{"formula": "ZrO2", "sg": "P42/nmc", "case": "C in an interstitial position", "xc": "r2SCAN with HSE06 band edges", "remark": "a lower state may be missing; the host's gap may be too narrow", "trap level Et − Ev (4+/2+) [eV]": 3.54, "trap depth Ec − Et (4+/2+) [eV]": 2.17, "trap level Et − Ev (2+/0) [eV]": 3.81, "trap depth Ec − Et (2+/0) [eV]": 1.90}
{"formula": "GeSi3", "sg": "P-4m2", "case": "Pb substituting for Ge, ordered alloy, under the most favorable growth conditions for the defect, Δμ_Pb = 0 eV and Δμ_Ge = 0 eV relative to the elemental phases", "xc": "r2SCAN with HSE06 band edges", "remark": "not checked against measurements", "formation energy E_f of the defect with charge 0 for a Fermi level at the top of the valence band [eV]": 1.30, "energy of defect formation with the Fermi level at the gap centre [eV]": 1.30}
{"formula": "CH4 adsorbed on silicon (100)-(2×1) terminated with one Cl per dimer atom", "case": "molecularly adsorbed at 0.85 per nm²", "xc": "RPA+rSE@PBEsol//r2SCAN+rVV10", "remark": "not checked against measurements", "adsorption energy E_ads (negative = exothermic) [eV]": -0.11}
{"formula": "isolated slab with 6 metal-atom layers built from bulk P42/nmc Hf0.5Zr0.5O2 in the (110) orientation", "case": "2 NH-for-O substitution(s) per 26 Å² surface cell on each side, layer-by-layer Hf/Zr ordering, indices of the 3.6 × 3.6 × 5.2 Å bulk cell", "xc": "r2SCAN+rVV10", "remark": "not checked against measurements; it may have no barrier to the lower form; only metastable", "mean cation–N bond length for 4-coordinate N at the surface [angstrom]": 2.16, "mean Bader charge of 4-coordinate nitrogen at the surface [e]": -1.67, "average bond length of surface NH2 bridging 2 metal atoms [angstrom]": 2.38, "mean QTAIM charge of surface NH2 with 2 nearest-neighbour cations [e]": -0.67, "mean cation–O bond length for 2-coordinate O at the surface [angstrom]": 2.04, "mean Bader charge of 2-coordinate oxygen at the surface [e]": -1.30}
{"formula": "the aqueous cleavage of the Si-O bond of SiF2-O in the ring SiF2O(SiH2O)3 (a cluster model of SiO2) by water (helped by H3PO4)", "case": "3 further explicit waters, etchant at 1 mol/L, associative path", "xc": "ωB97M-V/C-PCM//B3LYP-D4", "remark": "this method missed its lab check", "ΔG‡(25 °C, largest rise from reactants or any earlier minimum) [kJ/mol]": 57.0, "base-10 logarithm of the per-bond Eyring rate in s⁻¹ at 25 °C and an etchant concentration of 1 mol L⁻¹": 2.8}
{"formula": "zircon-type HfSiO4", "case": "oxygen–silicon divacancy, charge -3, spin 1/2, about Cs symmetry, nucleus: Si with 4 O at 1.63 Å, 2.93 Å from the atom with the most spin", "xc": "HSE06 hybrid DFT", "remark": "the isotropic part lacks core polarization", "²⁹Si principal hyperfine coupling constant (smallest in magnitude) [MHz]": -46.8, "median-magnitude eigenvalue of A(²⁹Si) [MHz]": -47.2, "largest-magnitude principal value of the ²⁹Si hyperfine tensor [MHz]": -49.6}
{"formula": "reaction HCOOH* + Cl* → HCOO* + HCl* on the Mo(321) surface", "xc": "optB88-vdW//rev-vdW-DF2", "remark": "the same calculation in rev-vdW-DF2 missed its lab check", "transition-state energy relative to the separately adsorbed reactants [eV]": 1.47}
{"formula": "gaseous TiCl3(NSi2H6)", "case": "NSi2H6: disilylamido", "xc": "PBE0-D3(BJ)", "Ti-L bond length (L bound through Cl) [angstrom]": 2.190, "Ti-L bond length (L bound through N) [angstrom]": 1.837, "intrinsic atomic orbital (IAO) charge of the central Ti atom [e]": 1.23, "net atomic charge of the central titanium atom by Bader partitioning [e]": 2.09}
{"formula": "2H-AlN", "case": "antisite N on the Al sublattice, μ_tot(q = 0) = 0 μB, μ_tot(q = -1) = 1 μB, q = -1 in a metastable atomic configuration", "xc": "DD-r2SCAN", "remark": "a lower electronic state was found; such values missed their lab check", "Franck–Condon relaxation energy in charge state 0 after a vertical transition from charge state -1 [eV]": 1.35, "Huang–Rhys factor on the q = 0 potential energy surface, starting from the q = -1 structure": 20, "energy of the effective phonon mode at charge 0, 1D configuration coordinate for the 0/-1 transition [meV]": 65, "Franck–Condon relaxation energy in charge state -1 after a vertical transition from charge state 0 [eV]": 2.69, "Huang–Rhys factor on the q = -1 potential energy surface, starting from the q = 0 structure": 61, "energy of the effective phonon mode at charge -1, 1D configuration coordinate for the 0/-1 transition [meV]": 42}
{"formula": "an isolated pair of neutral Y and Hg atoms", "case": "lowest electronic state found", "xc": "scalar-relativistic r2SCAN", "ΔE from the lowest to the next-lowest electronic configuration found at R = 0.4 Å [eV]": 0.23, "ΔE from the lowest to the next-lowest electronic configuration found at R = 0.45 Å [eV]": 0.81, "ΔE from the lowest to the next-lowest electronic configuration found at R = 0.6 Å [eV]": 0.23, "ΔE from the lowest to the next-lowest electronic configuration found at R = 0.7 Å [eV]": 0.08, "ΔE from the lowest to the next-lowest electronic configuration found at R = 0.8 Å [eV]": 0.30, "ΔE from the lowest to the next-lowest electronic configuration found at R = 0.9 Å [eV]": 0.29}
{"formula": "adsorbate-free Al (111) facet", "case": "C atom (in C2H6Si; bonded to 3 H and Si; one of 2 alike) of the adsorbed product of the step SiMe3* → SiMe2* + Me* (earlier: SiMe3(NMe2) dissociates at its bond to NMe2), adsorbed at an areal density of 0.91/nm²", "xc": "r2SCAN ΔSCF on r2SCAN+rVV10 geometries", "remark": "its lab check passed, but had no case like this; the product may have lower forms", "Fermi-referenced C 1s XPS binding energy calibrated to a single measured peak [eV]": 283.86}
{"formula": "amorphous InGaZnO4 quenched at 3 K/ps", "case": "O atom (bonded to 1 Ga and 3 Zn; 3.88 Å from the defect) at interstitial H (charge +1; as a hydroxyl; nearest metals Ga at 2.4 Å, In at 2.6 Å, Zn at 2.7 Å, Zn at 2.7 Å and Ga at 2.9 Å)", "xc": "r2SCAN meta-GGA", "remark": "not checked against measurements; a learned potential made the glass; without the cell's charged background, about 0.2 eV higher per unit of positive charge; with the core hole its sign may differ", "O 1s XPS binding energy shift (initial-state approximation) referenced to the mean of all O sites in the defect-free film [eV]": -0.01, "O 1s binding energy shift in the initial-state approximation, relative to the same atom without the defect [eV]": -0.02}
{"formula": "interstitial hydrogen in amorphous gallium zinc oxide (Ga:Zn = 5:1)", "case": "in charge state +1, bonded as H–O(Ga)2(Zn) with O–Ga 2.03, 2.10 Å and O–Zn 2.36 Å, next O 1.89 Å from H", "xc": "r2SCAN meta-GGA", "remark": "a learned potential made the glass; this method's wavenumbers just missed their lab check", "harmonic wavenumber of the O–H stretching mode [cm⁻¹]": 3432, "interatomic distance of the O–H bond [angstrom]": 0.981, "Bader net charge on hydrogen [e]": 0.60}
{"formula": "tetragonal (P42/nmc) ZrO2 with Y on 12.5% of the cation sites and compensating vacancies on 3.12% of the O sites, with the dopants clustered on neighbouring sites", "case": "fully relaxed Zr28Y4O62 supercell", "xc": "r2SCAN meta-GGA", "remark": "the same calculation in r2SCAN+rVV10 missed its lab check", "tr(ε^S)/3 (static, relative)": 54.9, "lowest principal low-frequency permittivity at constant strain, electronic plus ionic": 21.2, "second-largest principal static permittivity at constant strain": 61.9, "largest principal static dielectric constant at fixed strain": 81.5}
{"formula": "polar orthorhombic ZrO2 (space group 29) with a cation-site Si fraction of 6.25%", "case": "(001) film, -1% biaxial strain, one Zr30Si2O64 SQS", "xc": "r2SCAN+rVV10", "remark": "not checked against measurements", "theoretical energy band gap (counting any defect levels) [eV]": 4.23}
{"formula": "bare (0001) face of ruthenium", "case": "reaction Ru(tmm)(CO)3 → Ru(tmm)(CO)2* + CO* (Ru(tmm)(CO)3 = tricarbonyl(trimethylenemethane)ruthenium) at a full inhibitor layer of ethanol (bound by EtOH → C2H5O* + ½ H2; 5.7 per nm²), less one molecule per cell,, 1.57 nm² periodic slab model", "xc": "rev-vdW-DF2//r2SCAN+rVV10", "remark": "not checked against measurements; the inhibitors move aside, over an unknown barrier", "reaction energy from the separated reactants to the adsorbed products [eV]": -1.29}
{"formula": "AuAl2", "sg": "Fm-3m", "case": "H in an interstitial position, a further low-energy position, H adjacent to 1 Au and 2 Al, 1.56 Å off the closest undisplaced Al site", "xc": "PBEsol on rescaled r2SCAN geometries", "remark": "not checked against measurements", "E − E_ref (no ZPE, ref. = most stable site in r2SCAN, with H adjacent to 1 Au + 2 Al) [eV]": 0.02}
{"formula": "non-crystalline Ta2O5 with 4.7 surface OH groups per square nanometer", "case": "reaction [C2H5O]* + MoCl5 → Cl* + [C2H5O]MoCl4 at a full inhibitor layer of ethanol (bound by EtOH + OH* → C2H5O* + H2O; 4.7 per nm²), less one molecule per cell,, 1.27 nm² slab cell, gas phase at 10 Pa", "xc": "transition-state theory on HSE06-D3(BJ)//r2SCAN+rVV10", "remark": "not checked against measurements; from a constrained structure, not a true saddle; in the adsorbed product the ligand only bridges to the surface; one patch of a glass that a learned potential made; the slab has a lower form; the top may be a constrained point on the way into the layer; with estimated vibrations", "log10(k_rev/s⁻¹) at 400 °C": 6.0}
{"formula": "fcc Rh Σ5 (310)[001] symmetric tilt grain boundary with H segregant", "case": "interstitial occupancy, solute areal density of 4.38×10¹⁴ cm⁻²", "xc": "LAK + Landauer transport", "remark": "the same calculation in r2SCAN missed its lab check on pure metals' clean boundaries; may not be converged", "ΔRA relative to the clean boundary [fΩ m²]": 0.015, "AR [fΩ m²]": 0.518, "mean probability of electron backscattering at the interface [%]": 55.2, "Landauer conductance per unit cross-sectional area [×10¹⁵ S/m²]": 1.067}
{"formula": "an isolated pair of neutral Ca and I atoms", "case": "lowest electronic state found", "xc": "scalar-relativistic r2SCAN", "HOMO level at 0.25 Å separation [eV]": -3.28, "HOMO level at 0.3 Å separation [eV]": -3.88, "HOMO level at 0.35 Å separation [eV]": -4.65, "HOMO level at 0.4 Å separation [eV]": -4.23, "HOMO level at 0.45 Å separation [eV]": -4.29, "HOMO level at 0.5 Å separation [eV]": -4.25}
{"formula": "BN", "sg": "F-43m", "case": "Ti on B's site, charge +1", "xc": "r2SCAN meta-GGA", "remark": "such values missed their lab check, which had only other elements", "B 1s ΔBE (initial state, defective minus perfect crystal, 11-atom average at 2.6 Å from the defect center) [eV]": 0.82}
{"formula": "perovskite (SrTiO3)_8 containing 1 Ti-site In and 1 O-site F", "case": "lowest-energy config. found, stress = 0, SG P1, pseudocubic a ≤ b ≤ c", "xc": "DFT (PBEsol)", "remark": "the same calculation in r2SCAN+rVV10 missed its lab check; the cell is polar, so this may be a frozen ferroelectric's response; omits the quantum motion that keeps real SrTiO3 non-polar", "frequency of the a-polarised soft phonon [cm⁻¹]": 65, "soft-mode wavenumber along b [cm⁻¹]": 54, "soft phonon frequency for polarization along c [cm⁻¹]": 131, "fraction of the a-axis ionic permittivity due to the soft mode": 0.10, "soft-mode share of the b-axis lattice permittivity": 0.12, "fractional soft-mode contribution to ε_ion along c": 0.11}
{"formula": "the reaction Ni(tmeda)Cl2(g) + 2 SiH2I2(g) → NiSi(s) + tmeda(g) + SiCl2(g) + 2 H2(g) + 2 I2(g)", "case": "tmeda: tetramethylethylenediamine", "xc": "optB88-vdW//rev-vdW-DF2", "remark": "this method missed its lab check, putting depositions too far uphill", "E_elec(products) − E_elec(reactants) [eV]": 2.19, "Gibbs free energy change at 200 °C for gaseous reactants and products each at 1 bar [eV]": 0.05, "Gibbs free energy change at 300 °C for gaseous reactants and products each at 1 bar [eV]": -0.34, "Gibbs free energy change at 400 °C for gaseous reactants and products each at 1 bar [eV]": -0.73}
{"formula": "one Cu atom on defect-free freestanding single-layer GaSe", "case": "at its adsorption site", "xc": "r2SCAN+rVV10", "remark": "this method missed its lab check", "perpendicular distance from the mid-plane of the sheet [angstrom]": 3.64}
{"formula": "amorphous indium gallium zinc oxide with an atomic ratio of In:Ga:Zn = 2:1:1", "case": "In atom (bonded to 6 O; 3.93 Å from the defect) at an O vacancy (charge 0; the missing O was bonded to 2 In and 2 Zn; nearest metals Zn at 1.6 Å, In at 1.9 Å, In at 2.2 Å, Zn at 2.4 Å and In at 3.5 Å)", "xc": "LAK on r2SCAN geometries", "remark": "such values missed their lab check, which had only other elements; a learned potential made the glass", "QCC C_Q for In-115 [MHz]": 169}
{"formula": "CoSi2", "sg": "Fm-3m", "case": "fluorite-type structure, in tension along [221], other stresses relaxed", "xc": "r2SCAN meta-GGA", "volumetric strain at a tensile strain of 1% [%]": 0.4, "volumetric strain at a tensile strain of 2.5% [%]": 1.1, "volumetric strain at a tensile strain of 5% [%]": 2.2, "volumetric strain at a tensile strain of 7.5% [%]": 3.1, "volumetric strain at a tensile strain of 8.8% [%]": 3.4, "volumetric strain at a tensile strain of 10% [%]": 3.7}
{"formula": "TaPt2", "sg": "Cmcm", "case": "r2SCAN-relaxed structure, c < b < a", "xc": "r2SCAN+SOC + Boltzmann transport with a constant mean free path", "remark": "not checked against measurements", "transverse orbital magnetoresistance Δρ/ρ at Bλ = 100 T nm (averaged over three axes) [%]": 0.95, "transverse orbital magnetoresistance Δρ/ρ at Bλ = 1000 T nm (averaged over three axes) [%]": 30, "orbital Δρ/ρ (B ∥ I, three-axis average, Bℓ = 100 T nm) [%]": 0.27, "orbital Δρ/ρ (B ∥ I, three-axis average, Bℓ = 1000 T nm) [%]": 7.2}
{"formula": "gaseous RuO", "xc": "PBE0-D3(BJ)", "remark": "spin-orbit coupling is treated only roughly", "permanent dipole moment [D]": 3.77, "E(HOMO) [eV]": -6.39, "theoretical frontier orbital energy gap [eV]": 3.59, "zero-point vibrational energy (ZPVE) [kJ/mol]": 5.5, "S°(298 K) [J/(mol K)]": 237, "strongest infrared absorption peak, harmonic wavenumber [cm⁻¹]": 920}
{"formula": "HCl-covered InP(110) (0.7 HCl/nm², initially bare)", "case": "in-plane supercell area: 1.47 nm2", "xc": "RPBE//r2SCAN+rVV10", "remark": "r2SCAN+rVV10 missed its lab check on level shifts", "ΔV_vac relative to the unmodified surface, referenced to the bulk-like potential in the slab interior [eV]": 0.30}
{"formula": "adsorbate-free Co (0001) facet", "case": "C atom (bonded to H, O and C, and to Co of the surface) of intact adsorbed MeCHO, adsorbed at an areal density of 1.19/nm²", "xc": "r2SCAN ΔSCF on r2SCAN+rVV10 geometries", "Fermi-referenced C 1s XPS binding energy calibrated to a single measured peak [eV]": 284.70}
{"formula": "polar orthorhombic (Pca21) ZrO2 with In on 12.5% of the cation sites and compensating vacancies on 3.12% of the O sites", "case": "stress-free, one quasi-random Zr28In4O62 cell, single domain, axis 1 the long one and 3 along the polarization as counted from fluorite", "xc": "r2SCAN meta-GGA", "remark": "not checked against measurements", "piezoelectric tensor element e33 [C/m2]": -1.42, "piezoelectric tensor element e31 [C/m2]": -1.83, "piezoelectric tensor element e32 [C/m2]": -1.67, "piezoelectric tensor element e15 [C/m2]": -0.20, "piezoelectric tensor element e24 [C/m2]": 0.65}
{"formula": "a-Si3N4 with an areal density of 4.3 per nm² for NH2 and 4.3 per nm² for NH", "case": "bis(cyclopentadienyl)ruthenium adsorbed, 1.16 nm² slab cell, gas phase at 10 Pa", "xc": "transition-state theory on rev-vdW-DF2//r2SCAN+rVV10", "remark": "not checked against measurements; one patch of a glass that a learned potential made; the slab has a lower form", "common logarithm of the fraction of sites occupied by the intact molecule at equilibrium at 250 °C, disregarding reactions": -6.8}